First-principles data

r2SCAN run on tetragonal titanium(IV) oxide (P42/mnm, No. 136), rutile structure, uniaxial tensile stress along [110] (remark: past the first instability in r2SCAN) finished: minimum eigenvalue of the acoustic tensor at 1% tensile strain = 46.6 GPa, minimum eigenvalue of the acoustic tensor at 2.5% tensile strain = 46.4 GPa, minimum eigenvalue of the acoustic tensor at 5% tensile strain = 44.9 GPa, minimum eigenvalue of the acoustic tensor at 7.5% tensile strain = 42.3 GPa, minimum eigenvalue of the acoustic tensor at 12.5% tensile strain = 36.9 GPa
r2SCAN run on cubic cadmium(II) telluride (F-43m, No. 216), under uniaxial strain perpendicular to (111), in-plane lattice parameters fixed finished: minimum eigenvalue of the acoustic tensor at 12% tensile strain = 7.1 GPa
r2SCAN run on cubic cobalt monoaluminide (Pm-3m, No. 221), under uniaxial strain perpendicular to (111), in-plane lattice parameters fixed (remark: run without spin, though a magnetic state lies lower at the highest stress) finished: minimum eigenvalue of the acoustic tensor at 21% tensile strain = 17.0 GPa
r2SCAN run on cubic gallium(III) antimonide (F-43m, No. 216), under [111] uniaxial compressive stress (remark: past the first instability in r2SCAN) finished: minimum Christoffel stiffness over all directions and polarizations (16% strain in compression) = 12.5 GPa, minimum Christoffel stiffness over all directions and polarizations (18% strain in compression) = -1.9 GPa